First-principles data

Bi₅Sb₃O₁₄ (space group P1̄, No. 2) / DFT (r2SCAN) (remark: doubtful: the cell and its end members may not have kept one structure) / ΔE_mix vs. P1̄ Bi₄O₇ and P1̄ Sb₄O₇ -43.88 meV per atom
Bi3Sb5O14 (space group P1) / hybrid DFT (HSE06) (remark: doubtful: it includes the strain energy of another functional's geometry) / ΔE_mix vs. P1̄ Bi₄O₇ and P1̄ Sb₄O₇ 23.53 meV per atom